DFT results

Within r²SCAN+U, K3CrO(CO3)2 [No. 65] is found to have a maximum atomic magnetic moment μ_max of 2.21 Bohr magnetons, a μ0M of 0.00 T and an E(lowest non-FM order) − E(FM) of -144.3 meV per magnetic atom.
rhodium vanadium antimonide (Rh2VSb) [No. 139] was studied in r2SCAN meta-GGA, where its maximum atomic magnetic moment μ_max equals 1.93 Bohr magnetons, its μ0M equals 0.00 T, its absolute DOS spin polarization at EF equals 0.0 % and its E(lowest non-FM order) − E(FM) equals -62 meV per magnetic atom.
manganese rhodium antimonide (MnRhSb) [No. 216] was studied in r²SCAN+rVV10 (remark: the magnetic order is undecided), where its maximum atomic magnetic moment μ_max equals 3.91 Bohr magnetons, its μ0M equals 0.76 T, its absolute DOS spin polarization at EF equals 5 % and its E(lowest non-FM order) − E(FM) equals 4 meV per magnetic atom. Experiment gives MnRhSb (F-43m) a saturation moment per atom of 1.21 μB (C1_b half-Heusler).
ThCo2 [Cmmm] was studied in r2SCAN meta-GGA, where its maximum atomic magnetic moment μ_max equals 1.58 Bohr magnetons, its μ0M equals 0.00 T, its absolute DOS spin polarization at EF equals 0.0 % and its E(lowest non-FM order) − E(FM) equals -34.6 meV per magnetic atom.
V3Ni2Si [Fd-3m] was studied in r²SCAN+rVV10, where its maximum atomic magnetic moment μ_max equals 1.22 Bohr magnetons, its μ0M equals 0.79 T, its absolute DOS spin polarization at EF equals 16 % and its E(lowest non-FM order) − E(FM) equals 33 meV per magnetic atom.
O3-NaVS2 [No. 166] was studied in r2SCAN meta-GGA, where its maximum atomic magnetic moment μ_max equals 1.68 Bohr magnetons, its μ0M equals 0.00 T and its E(lowest non-FM order) − E(FM) equals -11 meV per magnetic atom.
cesium molybdenum chloride (CsMoCl3) [No. 63] was studied in r²SCAN+U+rVV10, where its maximum atomic magnetic moment μ_max equals 2.77 Bohr magnetons, its μ0M equals 0.00 T and its E(lowest non-FM order) − E(FM) equals -147 meV per magnetic atom.
V3TeBr7 [P3m1] was studied in r²SCAN+rVV10, where its maximum atomic magnetic moment μ_max equals 1.93 Bohr magnetons, its μ0M equals 0.24 T and its E(lowest non-FM order) − E(FM) equals 10 meV per magnetic atom.
Within DFT (PBE), iron boride (Fe5B2) [No. 15] is found to have a maximum atomic magnetic moment μ_max of 2.19 Bohr magnetons, a μ0M of 1.69 T, an absolute DOS spin polarization at EF of 30 % and an E(lowest non-FM order) − E(FM) of 102 meV per magnetic atom.
copper iron chloride (CuFeCl6) [No. 10] was studied in r²SCAN+U, where its maximum atomic magnetic moment μ_max equals 4.05 Bohr magnetons, its μ0M equals 0.00 T and its E(lowest non-FM order) − E(FM) equals -4 meV per magnetic atom.
Within r2SCAN meta-GGA, BaV3S6 [P-1] is found to have a maximum atomic magnetic moment μ_max of 1.51 Bohr magnetons, a μ0M of 0.25 T and an E(lowest non-FM order) − E(FM) of 3 meV per magnetic atom.
Within DFT (PBE), the Ti-Nb compound TiNb [No. 227] is found to have a maximum atomic magnetic moment μ_max of 0.55 Bohr magnetons, a μ0M of 0.23 T, an absolute DOS spin polarization at EF of 10 % and an E(lowest non-FM order) − E(FM) of 4.8 meV per magnetic atom.
K3CoO2 [P42/mnm] was studied in r2SCAN meta-GGA (remark: the magnetic order is undecided), where its maximum atomic magnetic moment μ_max equals 1.65 Bohr magnetons, its μ0M equals 0.18 T and its E(lowest non-FM order) − E(FM) equals 0.0 meV per magnetic atom.
Within r2SCAN meta-GGA, calcium vanadium oxide (Ca4VO5) [No. 166] is found to have a maximum atomic magnetic moment μ_max of 2.12 Bohr magnetons, a μ0M of 0.00 T and an E(lowest non-FM order) − E(FM) of -246 meV per magnetic atom.
silver iridium fluoride (AgIrF6) [No. 2] was studied in r2SCAN meta-GGA (remark: the magnetic order is undecided), where its maximum atomic magnetic moment μ_max equals 0.81 Bohr magnetons, its μ0M equals 0.20 T, its absolute DOS spin polarization at EF equals 100 % and its E(lowest non-FM order) − E(FM) equals 3.2 meV per magnetic atom.
strontium nickel ruthenium oxide (Sr2NiRuO6) [No. 87] was studied in r²SCAN+U, where its maximum atomic magnetic moment μ_max equals 1.72 Bohr magnetons, its μ0M equals 0.39 T, its absolute DOS spin polarization at EF equals 100 % and its E(lowest non-FM order) − E(FM) equals 24 meV per magnetic atom.